1. HfZrO4 (space group Pc), Al on Hf's site next to Ga on Hf's site, polar orthorhombic phase, Hf and Zr in alternate (001) planes, charge -1, spin 1/2, about C1 symmetry, nucleus: Zr with 7 O at 2.05 to 2.34 Å, 3.5 Å from the atom with the most spin: PBEsol on HSE06 geometries (remark: this charge is never the stable one) quadrupole interaction constant eQV_zz/h for zirconium-91 -25.7 MHz, net unpaired spin inside the atomic Voronoi polyhedron 0.000 electrons
2. baddeleyite (ZrO2), zinc atom occupying a zirconium lattice site (Zn_Zr), charge -1, spin 1/2, about C1 symmetry, nucleus: Zr with 7 O at 2.08 to 2.20 Å, 2.08 Å from the atom with the most spin: HSE06 (remark: this charge is never the stable one) quadrupole interaction constant eQV_zz/h for zirconium-91 -36.7 MHz, EFG asymmetry (V_xx − V_yy)/V_zz 0.28, net unpaired spin inside the atomic Voronoi polyhedron -0.019 electrons, atomic s spin population ρ_s (PAW sphere) -0.003 electrons, l = 1 component of the spin population in the atom's PAW sphere -0.001 electrons, atomic d spin population ρ_d (PAW sphere) -0.014 electrons
3. zircon (ZrSiO4), aluminum atom occupying a silicon lattice site (Al_Si), charge 0, spin 1/2, about Cs symmetry, nucleus: Zr with 8 O at 2.10 to 2.36 Å, 2.36 Å from the atom with the most spin: r2SCAN on HSE06 geometries (remark: a lower, rearranged state exists) quadrupole interaction constant eQV_zz/h for zirconium-91 -18.4 MHz, net unpaired spin inside the atomic Voronoi polyhedron -0.010 electrons
4. α-quartz SiO2 (space group P3221), Zr on Si's site next to interstitial Cu, charge 0, spin 1/2, about C1 symmetry, nucleus: Zr with 4 O at 1.93 to 2.00 Å and 1 Cu at 2.61 Å, part of the defect, 2.61 Å from the atom with the most spin: r2SCAN on HSE06 geometries (remark: not checked against measurements; this charge is never the stable one) quadrupole interaction constant eQV_zz/h for zirconium-91 30.6 MHz
5. monoclinic HfO2 (space group #14), zirconium–carbon defect pair (Zr_Hf–C_O), charge +3, spin 1/2, on the O site with 3 Hf at a mean 2.08 Å, about C1 symmetry, nucleus: Zr with 6 O at 2.01 to 2.22 Å and 1 C at 2.63 Å, part of the defect, 2.63 Å from the atom with the most spin: DD-PBE0 on HSE06 geometries quadrupole interaction constant eQV_zz/h for zirconium-91 49.1 MHz, net unpaired spin inside the atomic Voronoi polyhedron 0.006 electrons